Computed values

We ran r2SCAN+U+rVV10 on CaCo2Mn4O12 (space group C2) and found that its nearest neighbours (Mn–O) is 1.87 Å, its nearest neighbours (Co–O) is 1.89 Å and its nearest neighbours (Ca–O) is 2.35 Å.
When BaCd (space group Pm-3m) is calculated with r²SCAN, the permittivity at 633 nm (ε1) is -2.1 and the permittivity at 633 nm (ε2) is 13.
We ran r²SCAN on PbYbF7 (space group P21) and found that its electrons per atom (filled shells, Pb 6s) is 0.8, its band centre from the valence band top (filled shells, Pb 6s) is -7.54 eV, its electrons per atom (filled shells, Pb 6p) is 0.6, its band centre from the valence band top (filled shells, Pb 6p) is -4.37 eV, its electrons per atom (filled shells, Yb 5d) is 0.9 and its band centre from the valence band top (filled shells, Yb 5d) is -3.48 eV.
We ran r2SCAN+rVV10 on Ba3Ag2S4 (space group C2/m) and found that its electrons per atom (filled shells, Ag 4d) is 9.9, its band centre from the valence band top (filled shells, Ag 4d) is -3.27 eV, its electrons per atom (filled shells, Ba 5p) is 6.0, its band centre from the valence band top (filled shells, Ba 5p) is -12.24 eV, its electrons per atom (filled shells, S 3p) is 5.3 and its band centre from the valence band top (filled shells, S 3p) is -1.74 eV.